crystal	symmetry	theory	remark	heat of formation [eV atom⁻¹]
Al7P4As3	R3m, rhombohedral	optB88-vdW	doubtful: it includes the strain energy of another functional's geometry	-0.7
double perovskite Cs2AgSbBr6	Fm-3m, cubic	PBEsol	-	-1.2
ZrIrAgAl	F-43m, cubic	SevenNet-l3i5 (machine-learned potential)	-	-0.5
PbHg5S2Te4	P3m1, trigonal	r2SCAN	-	-0.2
BaSnS3	C2/m, monoclinic	PET-OMAD-S (machine-learned potential)	-	-1.1
HfZr2NbN4	I4/mmm, tetragonal	r2SCAN	-	-1.7
LiPbN	P63mc, hexagonal	HSE06	doubtful: it includes the strain energy of another functional's geometry	0.0
LiTiRhPb	F-43m, cubic	BLYP	-	-0.4